DFT results

α-cristobalite SiO2(101) with 4.9 single silanols per nm², reaction O-AlMe2* + MeNH2 → O-AlMe(NHMe)* + CH4 (co-reactant's ligand exchange; following O-H* + AlMe3 → O-AlMe2* + CH4; the grafted Al is bonded to one O and one OH of the surface), 1.63 nm² cell
functional: transition-state theory on RPBE//r2SCAN+rVV10
remark: r2SCAN+rVV10 missed its lab check on barriers
base-10 logarithm of the forward reaction rate constant (s⁻¹) from the adsorbed complex at 100 °C: -1.2
base-10 logarithm of the forward reaction rate constant (s⁻¹) from the adsorbed complex at 200 °C: 1.6
base-10 logarithm of the forward reaction rate constant (s⁻¹) from the adsorbed complex at 300 °C: 3.4
base-10 logarithm of the forward reaction rate constant (s⁻¹) from the adsorbed complex at 400 °C: 4.6

OsAl in No. 221, Fe impurity, rich limits set by the pure elements or spontaneous vacancies, ignoring other compounds
functional: optB86b-vdW on r2SCAN geometries
remark: the same calculation in r2SCAN missed its lab check
equilibrium activation energy for diffusion by the Al vacancy mechanism, relative to its most stable site (Os-rich limit): 6.31 eV
equilibrium activation energy Q for diffusion via Al vacancies in the Al-rich limit, measured from its lowest-energy site: 8.43 eV

intermediate 2 of the aqueous YCl2(H2O)-OY(OH)2(H2O) + H3PO4 reaction (Y-O bond breaking, cluster model of Y2O3), 3 further explicit waters, etchant at 1 mol/L, a path on which the metal first binds the new group; at this point: with the bond whole and a new group other than water on the metal
functional: ωB97M-V/SMD//B3LYP-D4
Y-O WBO (bond to leaving group): 0.46
net atomic charge of the leaving O from IAO population analysis: -0.81 e

hydrogen-terminated InN(000-1) surface, reaction In(CH3)3(g) + H* → In(CH3)2* + CH4(g) (exchange with a surface group; the molecule's C atom bonds to the surface group's H atom, and the rest of the molecule stays on the surface) at a surface N atom, H on three top atoms in four, 1.30 nm² cell
functional: r2SCAN+rVV10
d(C–H) at the TS (bond formed): 1.33 Å
d(In–C) at the TS (bond cleaved): 2.60 Å
d(N–H) at the TS (bond cleaved): 1.42 Å
lower bound on the magnitude of the imaginary frequency at the transition state: 1262 1/cm

perovskite-type SrZrO3 with 1 Zn on the Zr sublattice and 1 vacancy on the O sublattice per 8 formula units, lowest arrangement found, stress-free, space group P1, pseudocubic axes a ≤ b ≤ c, single domain at 0 K and fixed strain
functional: PBEsol
remark: the same calculation in r2SCAN+rVV10 missed its lab check; the cell is polar, so this may be a frozen ferroelectric's response
directionally averaged static relative permittivity ε_r: 31.6
static dielectric tensor component ε_aa: 34.8
static dielectric constant along b: 30.4
static relative permittivity along the c axis: 29.7

zinc-blende SiGe in F-43m, Ga on Si's site next to P on Ge's site, an ordered alloy, charge 0, C3v symmetry, local vibrational mode: the 2nd highest of 4, mainly a stretch of Ga-P, in a phonon gap
functional: RPBE at r2SCAN's lattice
remark: its lab check passed, but had no case like this
vibrational wavenumber in the harmonic approximation using a cell with 64 sites and a single k point: 294 1/cm

H absorbed interstitially just beneath the Ti5Si3(0001) surface with Si/Ti termination, 2.1 H atoms/nm², most stable site up to 2.15 Å deep
functional: rev-vdW-DF2
height of H relative to the top atomic plane of the clean surface: -1.34 Å
H–Ti NN distance: 2.17 Å
AIM atomic charge q_H: -0.69 e

amorphous In-Zn oxide (In:Zn = 1:3), O atom (neighbours Zn at 1.90 Å (which has 4 O), Zn at 1.95 Å (4 O), Zn at 1.97 Å (4 O), Zn at 2.05 Å (4 O)), defect-free, quenched sample 7
functional: HSE06 ΔSCF on r2SCAN geometries
remark: not checked against measurements; a learned potential made the glass
ΔBE(O 1s) relative to the O mean in the defect-free film: -0.01 eV